DFT results

formula & space group & case & method & result \\
\hline
Nb5Mo4Ru & P4/mmm & - & r²SCAN & ε2 at 0.5 eV excluding the intraband (Drude) term 144; ε2 at 0.75 eV excluding the intraband (Drude) term 49; ε2 at 1 eV excluding the intraband (Drude) term 48; ε2 at 1.25 eV excluding the intraband (Drude) term 42; ε2 at 1.5 eV excluding the intraband (Drude) term 34; ε2 at 2 eV excluding the intraband (Drude) term 26 \\
RhSnSb & P21/c & recoil-free γ-ray resonance absorption by tin-119 & r²SCAN & isomer shift (IS) at the Sn site relative to CaSnO3 or SnO2 2.16 mm/s; Sn Mössbauer ΔEQ 1.79 mm/s; Vzz at the Sn nucleus -21.4 ×10²¹ V/m²; EFG asymmetry parameter η at the Sn site 0.25 \\
MnZr4Te8 & C2/m & - & r²SCAN+rVV10 & average volume per atom 28.5 Å^3/atom \\
C18H16N6 & P21/c & - & r²SCAN+rVV10 & shortest C–H bond length 1.08 angstrom; shortest C–N bond length 1.33 angstrom; nearest-neighbour spacing d(C–C) 1.37 angstrom \\
SrCdOSe & P63mc & - & r²SCAN & energy separation ΔE to the next valence band 0.00 eV \\
MnGaBrCl4 & C2/m & - & r²SCAN+U+rVV10 shifted to the HSE06 gap & threshold energy for direct absorption of 1 per micrometer 4.67 eV; calculated optical absorption onset relative to Eg 0.29 eV; threshold energy for direct absorption of 10 per micrometer 5.33 eV; optical absorption coefficient for vertical transitions at a wavelength of 589 nm 0.00 per μm; η_max of an ideal 0.5 μm thick solar cell (direct transitions only) 0.0 % \\
Sc8CuSe3 & Pm & - & r²SCAN & partial DOS of Sc 3d states at EF per eV and Sc atom 1.01; partial DOS of Cu 3d states at EF per eV and Cu atom 0.13; partial DOS of Se 4p states at EF per eV and Se atom 0.040 \\
Pb2Mo(PO4)(P2O7) & P21/c & - & r²SCAN+U & energy separation to the next valence band of the same spin 0.00 eV \\